First-principles data

Within transition-state theory on HSE06-D3(BJ)//r²SCAN+rVV10, the reaction Ru(tmm)(CO)3 → Ru(tmm)(CO)2* + CO (Ru(tmm)(CO)3 = tricarbonyl(trimethylenemethane)ruthenium) at a full inhibitor layer of phenol (bound by phenol + OH* → C6H5O* + H2O; 4.1 per nm²), less one molecule per cell, on non-crystalline SiO2 with 4.1 surface OH groups per square nanometer (1.45 nm² cell, gas at 10 Pa) (remark: not checked against measurements; a product has no bond to the surface, and might desorb; from a constrained structure, not a true saddle; one patch of a glass that a learned potential made; the constraint may raise the top; the slab has a lower form; with estimated vibrations) is found to have a lg(r_net / s⁻¹) per site, competing pathways excluded, T = 150 °C of -28.7, a lg(r_net / s⁻¹) per site, competing pathways excluded, T = 250 °C of -23.6 and a lg(r_net / s⁻¹) per site, competing pathways excluded, T = 350 °C of -20.1.
Tetrakis(dimethylamido)hafnium adsorbed on a full inhibitor layer of 1-hexyne (bound by BuCCH + OH* → C6H9* + H2O; 5.0 per nm²) on non-crystalline HfO2 with 6.7 surface OH groups per square nanometer (1.19 nm² cell) was studied in ωB97M-V//r²SCAN+rVV10 (remark: not checked against measurements; one patch of a glass that a learned potential made), where its molecular adsorption energy (negative if bound) equals -0.88 eV.
Within transition-state theory on rev-vdW-DF2//r²SCAN+rVV10, tetrakis(ethylmethylamido)hafnium adsorbed on TiN(111):F (one F in each N site of the next layer to grow) (0.93 nm² cell, gas at 10 Pa) (remark: not checked against measurements; crowded by its periodic images) is found to have a log10(equilibrium coverage) of the molecularly adsorbed species at 250 °C, as a fraction of sites and with reactions neglected of -8.3.
Within transition-state theory on optB88-vdW//r²SCAN+rVV10, the reaction [C2H5O]* + Ru(EtCp)(dmpd) → dmpd* + [C2H5O]Ru(EtCp) (Ru(EtCp)(dmpd) = (2,4-dimethylpentadienyl)(ethylcyclopentadienyl)ruthenium) at a full inhibitor layer of ethanol (bound by EtOH → C2H5O* + ½ H2; 5.7 per nm²), less one molecule per cell, on bare Ru(0001) surface (1.57 nm² cell, gas at 10 Pa) (remark: not checked against measurements; from a constrained structure, not a true saddle; the separated products may be too high; with estimated vibrations) is found to have a lg(r_net / s⁻¹) per site, competing pathways excluded, T = 150 °C of -31.3, a lg(r_net / s⁻¹) per site, competing pathways excluded, T = 250 °C of -25.6 and a lg(r_net / s⁻¹) per site, competing pathways excluded, T = 350 °C of -21.6.
Tricarbonyl(trimethylenemethane)ruthenium adsorbed on a full inhibitor layer of butanethiol (bound by BuSH → C4H9S* + ½ H2; 6.1 per nm²), less one molecule per cell, on bare W(110) (1.48 nm² cell, gas at 10 Pa) was studied in transition-state theory on rev-vdW-DF2//r²SCAN+rVV10 (remark: not checked against measurements; the reference layer relaxed to a lower form; with estimated vibrations), where its log10(equilibrium coverage) of the molecularly adsorbed species at 250 °C, as a fraction of sites and with reactions neglected equals -9.9.
MoO2Cl2 adsorbed on a full inhibitor layer of (dimethylamino)trimethylsilane (bound by SiMe3(NMe2) → SiC5H14N* + ½ H2; 1.9 per nm²), less one molecule per cell, on bare Cu(110) surface (1.08 nm² cell, gas at 10 Pa) was studied in transition-state theory on optB88-vdW//r²SCAN+rVV10 (remark: not checked against measurements; with estimated vibrations), where its log10(equilibrium coverage) of the molecularly adsorbed species at 400 °C, as a fraction of sites and with reactions neglected equals 0.0.